Crystal & Symmetry & System & Method & Remark & Segregation energy at the site closest to the fault plane (negative = bound) [eV] & Minimum segregation energy among sites near the fault, negative if attractive [eV] \\
\hline
SiC & F-43m & Hf on Si's site at the antiphase boundary on (110), after sliding sideways from the ideal structure, charge 0 & r2SCAN & not checked against measurements; the reference site may not be converged & 0.693 & -0.488 \\